With HSE06, we obtain for NiYScSiO6 (R3) a calculated VBM–CBM gap of 5.58 eV.
Calculations on tetragonal scheelite BiVO4 (I41/a) (-2% biaxial strain in the (001) plane) with GW (G0W0 from PBEsol) yield a calculated minimum direct band gap of 3.591 eV.
Calculations on Y8Si5C (I-4) (+2.4% biaxial strain in the (001) plane) with PET-OMat-S (machine-learned potential) (remark: without LO-TO splitting) yield a highest optical phonon frequency at Γ of 338 cm-1.
With HSEsol, we obtain for Cd3HgZn2TeSe5 (Cm) a m$_e$* of 0.09 m_0.
With LDA, we obtain for Te4Sb3AsCl4 (Cm) a calculated VBM–CBM gap of 0.47 eV.
Calculations on rhombohedral ScInS$_2$ (R$\bar{3}$m, No. 166) with PBEsol yield a B$_0$ of 55 GPa.
With r2SCAN, we obtain for rhombohedral Ba$_3$Sb$_2$O$_8$ (R$\bar{3}$m, No. 166) (-2.4% biaxial strain in the (0001) plane) an energy relative to the unstrained structure of 7.065 meV atom⁻¹ and an average in-plane stress (tensile positive) of -2.803 GPa.
With PBEsol, we obtain for tetragonal barium metaplumbate (I4/mcm, No. 140) (-2% biaxial strain in the (100) plane) a wavenumber of the lowest-lying optical phonon at the Brillouin zone centre (negative if imaginary) of -99.00 cm-1.
Calculations on Nb4Mo3Pt (Pmmm) (+1.5% biaxial strain in the (001) plane) with HSE06 yield a wavenumber of the lowest-lying optical phonon at the Brillouin zone centre (negative if imaginary) of 88.50 cm-1.
With OFR2, we obtain for MgScNi4 (F-43m) (remark: doubtful: it includes the strain energy of another functional's geometry) a formation enthalpy of -0.41 eV per atom.
With optB88-vdW, we obtain for trigonal PdIn$_2$SnBi (P3m1, No. 156) a formation enthalpy of -0.07 eV per atom.
Calculations on monoclinic ordered In$_{0.75}$Al$_{0.25}$N (Pm, No. 6) with MACE-MPA-0 (machine-learned potential) yield a formation enthalpy of -0.30 eV per atom.
Calculations on rhombohedral KTlPb$_2$Cl$_6$ (R3, No. 146) with HSE06 yield an atomic volume of 34.2 Å³/atom.
Calculations on rock-salt magnesium selenide with r2SCAN yield a crystallographic density D$_x$ of 4.206 g/cm^3, an average distance from each atom to its closest neighbor of 2.732 Å, a unit-cell parameter a of 5.464 Å and a d$_{min}$(Mg–any atom) of 2.732 Å. When MgSe (Fm-3m) is measured, the density is 4.2 g/cm³ (rock salt) and a = 5.46 Å (rock salt, 300 K, X-ray diffraction).
With r2SCAN+rVV10, we obtain for rhombohedral Ti$_2$PdTe$_3$Se$_3$ (R3, No. 146) an atomic volume of 24.9 Å³/atom.
With r2SCAN, we obtain for tetragonal Hf$_2$ZrCN$_2$ (I4mm, No. 107) an electronic DOS in a window of about ±0.2 eV centered on the Fermi energy of 0.234 states/eV per atom, an intraband plasma frequency ω$_p$ (isotropic average) of 6.650 eV, a bare in-plane plasma frequency ω$_p$,ab of 7.360 eV, an unscreened plasma frequency along c of 4.933 eV, an orientationally averaged ρλ figure of merit of 10.53 10⁻¹⁶ Ω m² and a bulk resistivity × MFP, basal plane of 8.748 10⁻¹⁶ Ω m².
Calculations on tetragonal NbAgIn$_2$ (P4/mmm, No. 123) with r2SCAN yield a phonon resistivity ρ$_{ph}$ perpendicular to c at T = 300 K of 10.80 micro-ohm cm, a phonon resistivity ρ$_{ph}$ parallel to c at T = 300 K of 9.932 micro-ohm cm, an electron-phonon coupling constant λ of 0.141 and an electronic mean free path ℓ at 300 K of 22.57 nm.
Calculations on PoSe2 (C2/m) with LDA (remark: doubtful: it relaxed to a cell whose proportions differ from the given one's by over 8%) yield a formation enthalpy of -0.05 eV per atom.
With rev-vdW-DF2, we obtain for hexagonal KIBr$_2$ (P6$_3$/mmc, No. 194) a hole effective mass (harmonic mean over directions) of 1.830 m_0, a stiffness matrix element C11 of 8.56 GPa, a stiffness matrix element C12 of 6.84 GPa, a stiffness matrix element C13 of 10.60 GPa and a stiffness matrix element C33 of 27.01 GPa.
With PBEsol, we obtain for tetragonal ScPtPd$_2$ (P4/mmm, No. 123) (at 5 GPa) (remark: without LO-TO splitting) a highest optical phonon frequency at Γ of 236 cm-1.
Calculations on cubic LaAgCu$_4$ (F$\bar{4}$3m, No. 216) with HSE06 yield a B$_0$ of 88 GPa.
Calculations on Hf2Pt2S2Te5Se (Cm) with HSE06 (remark: doubtful: it relaxed to a cell whose proportions differ from the given one's by over 8%) yield a calculated VBM–CBM gap of 0.21 eV.
With SevenNet-0 (machine-learned potential), we obtain for tetragonal LaScS$_2$ (P4/mmm, No. 123) a highest Γ-point phonon frequency of the simulation cell of 282.7 cm-1 and an alloy formation enthalpy from the Fm$\bar{3}$m parent compounds ScS and LaS of 120.3 meV atom⁻¹.
With r2SCAN+D3(BJ), we obtain for trigonal AlAsSiSe (P3m1, No. 156) a hole effective mass (harmonic mean over directions) of 0.387 m_0.